Within LAK on r²SCAN geometries, an O atom (bonded to 2 In and 2 Zn; 3.42 Å from the defect) at an O vacancy holding one H (charge +1; as H on metal; the missing O was bonded to 2 In and 1 Ga; nearest metals Ga at 1.9 Å, In at 2.1 Å, In at 2.7 Å, In at 3.5 Å and In at 3.6 Å) in am-InGaZnO₄ (remark: such values missed their lab check; a learned potential made the glass) is found to have a ¹⁷O quadrupole coupling C_Q (eQV_zz/h) of -3.10 MHz.
Within DFT-PBEsol, a single Pd atom adsorbed on monolayer MoS₂ (remark: the same calculation in r2SCAN+rVV10 missed its lab check on metal adatoms) is found to have an energy change on adsorbing an isolated atom on the surface (negative if bound) of -2.782 eV.
Nickel at the boron position in c-BN (most stable configuration of each charge state) was studied in DFT-HSE06 (remark: not checked against measurements), where its relaxation volume of the defect with charge -1, electron chemical potential at the VBM equals 9.5 Å^3, its relaxation volume (charge state -1, electron reservoir at the CBM) equals 9.0 Å^3, its dE_f/dε_∥ ((001) biaxial strain, tension positive, charge state -1, E_F = E_VBM) equals -374 meV/%, its strain derivative of the defect formation energy for uniaxial stress along [110] (tensile strain positive), charge state -1, E_F at the VBM, minimum over defect orientations equals -212 meV/% and its maximum strain derivative of the defect formation energy over orientations, uniaxial tension along [110], charge state -1, Fermi level at the VBM equals -165 meV/%.
Within PBE0-D3(BJ)//ωB97X-D3(BJ), WCl₅ → WCl₄ + Cl (gas phase) (remark: not checked against measurements) is found to have a BDE at 0 K of 2.78 eV.
the oxidation of the Si–H bond in the SiGe cluster model SiH(GeH₃)₂–H by H₂O₂ in aqueous solution (1 M etchant, +3 explicit H2O, multi-step oxidation) was studied in r²SCAN-D4/SMD//B3LYP-D4 (remark: this method missed its lab check; the change with temperature is unreliable), where its log₁₀(k_TST/s⁻¹) per bond (80 °C, [etchant] = 1 M) equals -3.4.
an adlayer of CN on Ru(10-11) (0.93 nm² cell) was studied in rev-vdW-DF2, where its average formation energy ΔE_form per adsorbed species at 1.1 adsorbates/nm², with gaseous CH₄, NH₃ and H₂ as references equals 1.10 eV, its average formation energy ΔE_form per adsorbed species at 2.2 adsorbates/nm², with gaseous CH₄, NH₃ and H₂ as references equals 1.10 eV, its average formation energy ΔE_form per adsorbed species at 3.2 adsorbates/nm², with gaseous CH₄, NH₃ and H₂ as references equals 1.15 eV, its average formation energy ΔE_form per adsorbed species at 4.3 adsorbates/nm², with gaseous CH₄, NH₃ and H₂ as references equals 1.25 eV, its average formation energy ΔE_form per adsorbed species at 5.4 adsorbates/nm², with gaseous CH₄, NH₃ and H₂ as references equals 1.42 eV and its average formation energy ΔE_form per adsorbed species at 7.6 adsorbates/nm², with gaseous CH₄, NH₃ and H₂ as references equals 1.68 eV.
An O atom (bonded to 3 In; 3.32 Å from the defect) at an O vacancy (charge +2; the missing O was bonded to 4 In; nearest metals In at 2.2 Å, In at 2.3 Å, In at 2.3 Å, In at 2.7 Å and In at 3.6 Å) in am-In₂O₃ was studied in DFT-r2SCAN (remark: such values missed their lab check; a learned potential made the glass; includes a lasting rearrangement of the glass), where its ¹⁷O quadrupole coupling C_Q (eQV_zz/h) equals 5.00 MHz and its asymmetry parameter of the nuclear quadrupole interaction equals 0.47.
the reaction IrCp(CO)2(g) + 5/6 O3(g) → Ir(s) + 5/6 CpH(g) + 17/6 CO(g) + 5/6 O2(g) was studied in ωB97M(2) with measured sublimation enthalpies (remark: the same calculation in ωB97M-V missed its lab check), where its heat of reaction at 298 K (ΔH) equals -1.13 eV.